DFT results

Task: estimate the LDA on r2SCAN+rVV10 geometries result for the Mo/o-Hf$_{0.5}$Zr$_{0.5}$O$_{2}$/Mo stack in short circuit ((001)-oriented Pca2_1 film, (110)-oriented metal) (8 cation planes thick, ordered alloy, bcc Mo strained to fit the film, abrupt single-domain model, polarization counted from cubic fluorite, with 1/6 O removed for each outermost cation at its top interface, polarized away from the top interface) (remark: not checked against measurements; includes any change in the interface's reconstruction).
Answer: formation energy of the O-deficient interface from the stoichiometric one, referenced to O$_{2}$ at 0 K without correction 4.69 eV per O removed

Q: What does spin-polarized r2SCAN+rVV10 on geometries relaxed without spin give for a shorted capacitor of polar (Pca21) Hf0.5Zr0.5O2 (001) between Ti-ended TiN(111) electrodes (8 cation planes thick, ordered alloy, rock-salt TiN strained to fit the film, abrupt single-domain model, polarization counted from cubic fluorite, with 1/6 O removed for each outermost cation at its top interface, polarized away from the top interface) (remark: not checked against measurements; the film became distorted at an interface; the reference film became distorted at an interface; includes any change in the interface's reconstruction)?
A: The formation energy of the O-deficient interface from the stoichiometric one, referenced to O$_{2}$ at 0 K without correction is 5.96 eV per O removed.